Compound; Symmetry; System; Method; Remark; Result
C2H4* → CH2CH* + H* on Ir(111) precovered with 7.8 CH/nm²; -; in-plane cell area 1.03 nm²; optB88-vdW//rev-vdW-DF2; "the same calculation in rev-vdW-DF2 missed its lab check on clean surfaces' barriers; any barrier to entering the layer is left out"; energy of the transition state relative to the gas-phase reactant -0.28 eV
the gas-phase dissociative electron attachment e⁻ + InH2Ph → InH2⁻ + Ph; -; -; CCSD(T)//ωB97X-D3(BJ); not checked against measurements; thermochemical threshold energy at 0 K 1.85 eV
the reaction Ru(CH2CHCH2)2(cod)* + O* → Ru(cyclo[CCH2CH2CHCHCH2CH2CH])(CH2CHCH2)2* + OH* on Ru(0001); -; cod: 1,5-cyclooctadiene; rev-vdW-DF2; -; "C-H distance in the transition state (breaking bond) 1.36 Å; H-O distance in the transition state (forming bond) 1.33 Å; magnitude of the transition state's imaginary frequency (rigid slab) 1299 cm-1; net Bader charge on the adsorbate in the transition state -0.83 e; zero-point correction to the forward barrier -0.17 eV"
beta-gallium oxide; C2/m, no. 12; chromium at the gallium position, 4-fold O-coordinated Ga site, mean distance 1.84 Å, total magnetic moment 0 μB for q = +3 and 1 μB for q = +2; r2SCAN + one-dimensional multiphonon theory with HSE06 coupling; "a lower electronic state was found; one charge would lose its carrier to a band; from an extrapolated curve; other routes probably dominate; such values missed their lab check badly, and real capture can be far faster"; direct multiphonon capture cross-section at 300 K (electron capture at charge +3) 1.7e-23 cm²